r2SCAN meta-GGA run on orthorhombic Sc2CuAs in Cmcm, (010) face finished: vacuum work function = 4.21 eV
DFT (PBEsol) run on cubic Ti2ReAl in Fm-3m, (210) face finished: vacuum work function = 4.01 eV
r2SCAN meta-GGA run on orthorhombic Cu3SCl2 in Imm2, (010) face finished: vacuum work function = 5.35 eV
r2SCAN meta-GGA run on Sc3ReC4 in Immm, (100) surface finished: vacuum work function = 3.39 eV